DFT results

formula	case	theory	remark	Bader charge of Si (ground state) [e]	change in the Bader charge of Si (from the perfect crystal) [e]
α-quartz silica	oxygen monovacancy paired with magnesium at the silicon position, charge -2, atom: Si with 3 O at 1.68 to 1.70 Å, 1.4 Å from the defect	r2SCAN	the vacancy's electrons may be shared out unevenly	1.74	-1.49